Calculated properties

In/Pt(100) (single adatom) by r2SCAN+rVV10 -> d$_{min}$(adatom–Pt) at the saddle point of the lowest-energy hopping path 2.64 Å, adatom z coordinate at the saddle point of the easiest hop, with the clean surface's topmost atom at z = 0 2.26 Å, QTAIM (Bader) charge at the saddle point of the lowest-barrier hop 0.65 e, abs(μ$_{spin}$) on the adatom (Hirshfeld, easiest-hop saddle) 0.00 μ_B